Computed values

We ran r2SCAN on Sc2AsSe (R3m) (remark: metallic, and in good metals electrons carry most of the heat) and found that its bulk over shear modulus is 1.60, its longitudinal sound speed is 5.70 km/s, its transverse sound speed is 3.33 km/s, its mean sound speed is 3.69 km/s, its Debye temperature is 400 K and its minimum lattice thermal conductivity is 0.91 W/(m K). When C32H20Cu2Mo4N4O17 (P-1) is calculated with r2SCAN+rVV10, the bulk over shear modulus is 2.56, the longitudinal sound speed is 3.56 km/s, the transverse sound speed is 1.81 km/s, the mean sound speed is 2.02 km/s, the Debye temperature is 275 K and the minimum lattice thermal conductivity is 0.83 W/(m K).